DFT results

Within DFT (r2SCAN), monoclinic GaIn4BP6 (Cm, No. 8) is found to have an atomic volume of 22.1 Å³/atom. The point defect Cr_Ag in monoclinic AgNCO (P21/m, No. 11) (substituted fraction x = 1/8) was studied in rVV10, where its net μ_spin per cell equals 5 Bohr magnetons and its maximum site-projected spin moment equals 3.518 Bohr magnetons. Cd substituting for In (next to 1 As and 3 Sb) in InAlAsSb (R3m) (1 in 8) was studied in hybrid DFT (HSE06) (remark: doubtful), where its net μ_spin per cell equals 0.000 Bohr magnetons and its maximum site-projected spin moment equals 0.000 Bohr magnetons. A neutral C vacancy (next to 1 Mo, 1 Nb and 4 Ti) in Ti6NbMoC4 (R3m) (24-atom cell, from the pure elements) was studied in hybrid DFT (HSE06) (remark: doubtful: it includes the strain energy of another functional's geometry), where its formation energy E_f equals 2.77 eV. Within DFT (r2SCAN), rhombohedral Hf5Ga2N3 (R-3m, No. 166) is found to have a density of states within about 0.4 eV of the Fermi energy of 0.311 states/eV per atom. Within hybrid DFT (HSE06), the point defect Ag_Rh in monoclinic YRhPt (C2/m, No. 12) (substituted fraction x = 1/12) is found to have a density of states within about 0.4 eV of the Fermi energy of 0.601 states/eV per atom. Within PBEsol+SOC, rhombohedral LaPu2B6C3 (R-3m, No. 166) (remark: not the ground state) is found to have a density of states within about 0.4 eV of the Fermi energy of 0.861 states/eV per atom, a maximum site-projected spin moment of 4.042 Bohr magnetons, a highest atom-resolved orbital moment mL in absolute value of 2.161 Bohr magnetons and an enthalpy of mixing ΔH_mix from the R-3m end members PuB2C and LaB2C of -0.742 meV/atom. A (001) film of Mg5TiIr6 (about 13 Å thick ({110} on the underlying cubic axes), with Zn for the outermost Mg) was studied in SOGGA, where its density of states within about 0.2 eV of the Fermi energy equals 0.499 states/eV per atom. La substituting for Y in YZnGa2 (P4/mmm) (1 in 8) was studied in hybrid DFT (HSE06), where its ΔE_sub equals 0.52 eV. Within DFT (r2SCAN), Mo2Ru3Ni (P3m1) is found to have a cell length a of 2.721 angstrom, a unit cell dimension c of 12.89 angstrom, a crystallographic density Dx of 11.12 g/cm³, a mean NN distance of 2.632 angstrom and a shortest interatomic distance d_min of 2.570 angstrom. Within DFT (PBEsol), the neutral point defect K_i in cubic K2IrBr6 (Fm-3m, No. 225) (cell size N_atoms = 36) is found to have a density of states within about 0.4 eV of the Fermi energy of 0.654 states/eV per atom. Within r²SCAN+SOC, monoclinic Y5SiSe5 (C2/m, No. 12) is found to have a density of states within about 0.4 eV of the Fermi energy of 0.210 states/eV per atom. Within DFT (PBEsol), monoclinic FeCo5B2 (P21, No. 4) is found to have a theoretical energy band gap of 0.00 eV. The neutral point defect V_Zn (5-fold site) in tetragonal Sr2PtZn3Ge4 (P-4m2, No. 115) (cell size N_atoms = 30) was studied in hybrid DFT (HSE06), where its density of states within about 0.4 eV of the Fermi energy equals 0.323 states/eV per atom. The neutral point defect V_C (next to 1 C) in monoclinic Si2C (P2/m, No. 10) (24-atom simulation cell, Si-rich chemical potentials) was studied in AM05 (remark: doubtful: it includes the strain energy of another functional's geometry), where its formation energy E_f equals 2.75 eV. Within DFT (PBEsol), rhombohedral Pb3SnO6 (11-20) (R-3, No. 148) (11.9 Å thick film) (remark: doubtful: this method may have relaxed the cell to another structure than the given one) is found to have a surface formation energy of 0.80 J/m2. The (001) surface of In3Te (Pnma) (12.9 Å film) was studied in hybrid DFT (HSE06), where its theoretical energy band gap equals 0.00 eV. Within DFT (r2SCAN), the neutral point defect La_Rh in hexagonal LaRh2Zn3 (P6/mmm, No. 191) (cell size N_atoms = 36) is found to have an average nearest-neighbor outward relaxation at the defect site of 0.225 angstrom and a largest displacement of a host atom of 0.227 angstrom. Within mBEEF, L21 ScPd2Al (110) (6.7 Å thick film) (remark: doubtful: it includes the strain energy of another functional's geometry) is found to have a surface formation energy of 1.32 J/m2. A neutral N vacancy (site 3 of 3) in YSc3In2N6 (C2) (36-atom cell, from the pure elements) was studied in DFT (r2SCAN), where its formation energy E_f equals 3.32 eV. As substituting for Ge in Fe4IrCoGe2 (P-4m2) (1 in 8) was studied in DFT (r2SCAN), where its density of states within about 0.4 eV of the Fermi energy equals 0.537 states/eV per atom, its DOS spin polarization near EF equals -23.17 % and its maximum site-projected spin moment equals 2.960 Bohr magnetons. V2CrMn (Fm-3m) was studied in DFT (r2SCAN), where its cell length a equals 5.749 angstrom, its crystallographic density Dx equals 7.300 g/cm³, its mean NN distance equals 2.489 angstrom and its shortest interatomic distance d_min equals 2.489 angstrom. monoclinic ZrTi3Se12 (Cm, No. 8) was studied in r²SCAN+D3(BJ), where its formation energy from the elements equals -1.03 eV per atom. rhombohedral W7Ni6 (10-11) (R-3m, No. 166) (12.2 Å thick film) was studied in DFT (PBEsol), where its density of states within about 0.2 eV of the Fermi energy equals 1.006 states/eV per atom. Within DFT (r2SCAN), the point defect Ag_Pd in orthorhombic PbPdO2 (Imma, No. 74) (substituted fraction x = 1/8) is found to have a cell length a of 5.489 angstrom, a b of 9.551 angstrom, a unit cell dimension c of 4.711 angstrom, an avg. dopant–NN distance (4 neighbors) of 2.239 angstrom and a relative change in volume per atom of 1.390 %. Within DFT (PBEsol), the point defect Cl_S (next to 1 Ag, 2 Sc and 1 Zr) in orthorhombic ScAgZrS4 (Imma, No. 74) (substituted fraction x = 1/16) is found to have a theoretical widest gap in the density of states around EF of 0.522 eV and a theoretical E_LUMO − E_HOMO of 0.000 eV. The (11-20) surface of TiTa6Nb2 (P-3m1) (6.9 Å film) was studied in DFT (r2SCAN), where its WF equals 4.83 eV. cubic CsRbNb2N4 (F-43m, No. 216) was studied in hybrid DFT (HSE06), where its crystallographic density Dx equals 4.428 g/cm³, its mean NN distance equals 2.351 angstrom, its cell length a equals 8.838 angstrom and its mean Nb–neighbor distance (4 nearest neighbors) equals 1.914 angstrom. The neutral point defect V_O (next to 2 Fe and 1 Hf) in orthorhombic PbFe2HfO6 (Amm2, No. 38) (cell size N_atoms = 30) was studied in DFT (r2SCAN) (remark: not the ground state), where its theoretical widest gap in the density of states around EF equals 0.758 eV and its theoretical E_LUMO − E_HOMO equals 0.758 eV. A freestanding sheet of In4S5Br (intermediate defect pair) was studied in DFT (r2SCAN) (remark: doubtful), where its electron affinity χ equals 4.55 eV. The point defect Au_Pt in tetragonal BaMgPt2Zn (I-4m2, No. 119) (substituted fraction x = 1/10) was studied in DFT (r2SCAN), where its density of states within about 0.4 eV of the Fermi energy equals 0.357 states/eV per atom. Experimentally, Ti5Te4 (I4/m) has a = 10.164, c = 3.772 Å (tetragonal). Within DFT (PBEsol), tetragonal Ti5Te4 (I4/m, No. 87) is found to have a cell length a of 10.08 angstrom and a unit cell dimension c of 3.658 angstrom.